formula; symmetry; case; functional; remark; density of states N(E) averaged over approximately E_F ± 0.2 eV [states/eV per atom]
monoclinic Ag5Cu2(100) surface; C2/m; 9.5 Å film; HSE; -; 0.279
BaRuP; P4/nmm; (100) surface, 8.1 Å film; HSE; -; 0.544
tetragonal RuV8(101) surface; I4/mmm; 5.6 Å film; WC; -; 1.419
tetragonal O4TiW(110) surface; I41md; 11.9 Å film; HSE12; -; 0.239
tetragonal SbScY(100) surface; P4/nmm; 8.6 Å film; MS-PBEl; -; 1.144
IrRh3; Pm-3m; (111) surface, 8.8 Å film; optB88-vdW; doubtful; 1.352
rhombohedral CuInSn; R-3m; -; MS0; -; 0.364
Ba2LaO3; -; (001) surface slab, about 12 Å thick (on the ordered crystal's own axes), with Sr for the outermost Ba; LDA; -; 0.361
LaRhAsF; P4/nmm; (100) surface, 12.0 Å film; AM05; -; 0.359
orthorhombic CrMo4W4(010) surface; Fmmm; 14.0 Å film; r²SCAN; -; 0.636
Y3Ru2In; P4/mmm; (101) surface, 9.8 Å film; EV93; -; 0.605
tetragonal RhTa2Zr2; I4/mmm; -; BLYP; -; 0.975
orthorhombic AuO3Ra2(001) surface; Immm; 13.4 Å film; MGGAC; -; 0.073
Ca5AuZn4; P4/mmm; (110) surface, 7.6 Å film; r²SCAN+D3(BJ)-ATM; -; 0.735
Ga2Sc2Zr; -; (101) surface slab, about 12 Å thick (on the ordered crystal's own axes), with Al for the outermost Ga; HSE; -; 0.677
Ba3CuPd3; -; (001) surface slab, about 15 Å thick (on the ordered crystal's own axes), with Au for the outermost Pd; MS0; -; 0.624